amorphous Ga-Zn-O with Ga:Zn = 5:1, defect-free, quenched sample 6 by HSE06 ΔSCF on r2SCAN geometries (remark: such values missed their lab check; a learned potential made the glass) -> offset of the mean oxygen 1s minus gallium 2p binding-energy difference from the crystalline beta-Ga<sub>2</sub>O<sub>3</sub> value -0.13 eV, change in mean BE(O 1s) − mean BE(Zn 2p) vs. crystalline ZnO 0.17 eV
amorphous In-Ga oxide (In:Ga = 1:2), defect-free by LAK ΔSCF on r2SCAN geometries (remark: such values missed their lab check; a learned potential made the glass) -> relative chemical shift of the mean O 1s binding energy with respect to Ga 2p, vs. crystalline β-Ga<sub>2</sub>O<sub>3</sub>, averaged over 8 quenched samples -0.22 eV, ΔΔE_B(O 1s − Ga 2p), site mean, relative to crystalline β-Ga<sub>2</sub>O<sub>3</sub>, minimum of 8 quenched samples -0.31 eV, shift of the mean BE(O 1s) − BE(Ga 2p) versus crystalline β-Ga<sub>2</sub>O<sub>3</sub>, maximum over 8 quenched samples -0.07 eV, 1 × standard deviation of the change in the average binding-energy difference, O 1s minus Ga 2p, over 8 melt-quenched models 0.09 eV, average over 8 quenched samples of the change in the mean O 1s less In 3d binding-energy difference relative to crystalline In<sub>2</sub>O<sub>3</sub> 0.21 eV, change in the average core-level binding-energy difference O 1s minus In 3d from crystalline In<sub>2</sub>O<sub>3</sub>, minimum among 8 quenched samples 0.10 eV